Simulation summary

crystal	space group	method	calculated direct band gap [eV]
Na3Ag3Sb2	R-3m, #166	r²SCAN0	1.917
AlCl2I	C2/m, #12	evGW0@r²SCAN	6.973